DFT results

In3AlGa2P3As3 [P31m], neutral H interstitial, 36-atom cell, from the pure elements; LDA (remark: doubtful: it includes the strain energy of another functional's geometry); formation energy E_f: 0.9 eV
In4Ga3AlN8 [P3m1], neutral In vacancy (site 2 of 4), 48-atom cell, from the pure elements; r2SCAN; formation energy E_f: 6.3 eV
OsRu3B8 [Amm2], B_Ru^0 (site 2 of 2), 36 atoms per supercell, pure elements as reference; r2SCAN (remark: doubtful: it includes the strain energy of another functional's geometry); formation energy E_f: 4.2 eV
TaNbAsP [Cm], As_Nb^0 (next to 2 As and 4 P), 36 atoms per supercell, pure elements as reference; PBE (remark: doubtful: it includes the strain energy of another functional's geometry); formation energy E_f: 4.3 eV
Li2AuCd [Fm-3m], Au_Li^0, 32 atoms per supercell, pure elements as reference; PBEsol; formation energy E_f: 0.2 eV
Ti2VCN2 [P3m1], v_Ti^0 (next to 6 N), 24 atoms per supercell, pure elements as reference; PET-OMAD-S (machine-learned potential); formation energy E_f: 3.9 eV
TiN [I4/mmm], neutral Ti vacancy, under +3% of biaxial strain in the (001) plane, 32-atom cell, Ti-rich; PET-OMAD-S (machine-learned potential); formation energy E_f: 3.8 eV
MgLaGa [P31m], V_La^0, 27 atoms per supercell, pure elements as reference; vdW-DF2 (remark: doubtful: it includes the strain energy of another functional's geometry); formation energy E_f: 1.8 eV
ordered Hf0.5Zr0.5Se2, Zr_Hf^0 in a sheet, 36 atoms per supercell, pure elements as reference; PBEsol; formation energy E_f: 0.0 eV
In2Ga2AlAs5 [R3m], neutral Al-on-In antisite (site 1 of 2), 40-atom cell, from the pure elements; r2SCAN+D3(BJ)-ATM (remark: doubtful: it includes the strain energy of another functional's geometry); formation energy E_f: -0.4 eV
Li2PdAl [F-43m], neutral Li vacancy (next to 4 Al and 4 Li), 64-atom cell, from the pure elements; PET-MAD-S 1.6 (machine-learned potential); formation energy E_f: 0.9 eV
GeC7 [P-43m], neutral Ge-on-C antisite (next to 3 C and 1 Ge), 64-atom cell, Ge-rich; PET-OMat-S (machine-learned potential); formation energy E_f: 4.5 eV
VMoSTe3 [P3m1], v_Te^0 (site 1 of 3), 24 atoms per supercell, pure elements as reference; LDA (remark: doubtful: it includes the strain energy of another functional's geometry); formation energy E_f: 1.3 eV
Y3Sc4InN8 [Pmmm], V_N^0 (next to 4 Sc and 2 Y), 32 atoms per supercell, pure elements as reference; PBE (remark: doubtful: it includes the strain energy of another functional's geometry); formation energy E_f: 3.8 eV
AlB2P3 [Cmc21], P_B^0, 72 atoms per supercell, pure elements as reference; PBE (remark: doubtful); formation energy E_f: 2.8 eV
YCI, V_C^0 in a sheet, 24 atoms per supercell, pure elements as reference; PBE (remark: doubtful: it includes the strain energy of another functional's geometry); formation energy E_f: 0.3 eV